Calculated properties

Sr5V3O13 (strontium vanadium oxide) [P63/m, #176] by r2SCAN+U → incompressibility 74 GPa
LiThBiTe (lithium thorium bismuth telluride) [P-3m1, #164] by r2SCAN+D4 → incompressibility 26 GPa
TiTa4N5 (titanium tantalum nitride) [R-3m, #166] by r²SCAN → incompressibility 343 GPa
V2Mo4N7 [P63/mcm] by r²SCAN → incompressibility 323 GPa
Nd4SmTbTa2N8 [C2/m] by r²SCAN → incompressibility 187 GPa
Co3Ta2Te10 (cobalt tantalum telluride) [C2/m, #12] by r2SCAN+rVV10 → incompressibility 38 GPa
AgClIr2P2 [P4/nmm, #129] by r²SCAN → incompressibility 57 GPa
TiNb3Se2 [C2/m] by r²SCAN → incompressibility 117 GPa
BiScO3 [R-3] by r²SCAN → incompressibility 37 GPa
O7SrTe2 [P212121, #19] by r²SCAN → incompressibility 79 GPa
Mn2Co3Sb2 [R3m] by r²SCAN → incompressibility 149 GPa
AlBaLa2NO4 [I4/mcm, #140] by r²SCAN → incompressibility 115 GPa
AlAsO4 [I41md] by r²SCAN → incompressibility 233 GPa; vs experimental value: AlAsO4 (trigonal, P3121): bulk modulus = 36 GPa
Sc2TiN3 (scandium titanium nitride) [I4/mmm, #139] by r²SCAN → incompressibility 235 GPa
C3Hf4TeZn [P21/m, #11] by r²SCAN → incompressibility 146 GPa
C4NTi5 [R-3m, #166] by r²SCAN → incompressibility 269 GPa
MgHfAs2 (magnesium hafnium arsenide) [R-3m, #166] by PBEsol → incompressibility 85 GPa
SrHf2N3 (strontium hafnium nitride) [P-3m1, #164] by r2SCAN+rVV10 → incompressibility 201 GPa
Ti-Pt-Sn compound TiPt6Sn [R-3m, #166] by r²SCAN → incompressibility 235 GPa
Th-Cu-Zn compound ThCu2Zn2 [I4/mmm, #139] by r²SCAN → incompressibility 104 GPa
B16O2RbSc7Ta2 [R-3m, #166] by r2SCAN+rVV10 → incompressibility 199 GPa
Ce2Rh2O7 (cerium rhodium oxide) [Fd-3m, #227] by r²SCAN → incompressibility 213 GPa
As4Mg2SiSn [I-4, #82] by r2SCAN+rVV10 → incompressibility 61 GPa
Sc2Ta3Hg2C4 (scandium tantalum mercury carbide) [R-3m, #166] by r²SCAN → incompressibility 156 GPa